Bi1 Li1 O4 Ti1 (100) surface (space group P2_1/c), against: CdTe by band alignment (HSE06, as a correction to r2SCAN+rVV10) -> HSE06 CBO vs. CdTe at the lowest-energy facet 2.66 eV, HSE06 hole injection barrier from CdTe at the lowest-energy surface -0.65 eV, minimum band offset relative to CdTe (HSE06) -0.65 eV
Dy1 Na1 O2 (10-14) surface (space group R-3m), against: CdTe by band alignment (HSE06, as a correction to r2SCAN+rVV10) (remark: about 2.2 eV more on a face of like energy; 4f levels left out) -> HSE06 CBO vs. CdTe at the lowest-energy facet 4.49 eV
wurtzite BeSe (space group P63mc), (10-10) surface, against: CdTe by band alignment (HSE06, as a correction to r2SCAN+rVV10) -> HSE06 CBO vs. CdTe at the lowest-energy facet 1.90 eV, HSE06 hole injection barrier from CdTe at the lowest-energy surface 0.64 eV, minimum band offset relative to CdTe (HSE06) 0.64 eV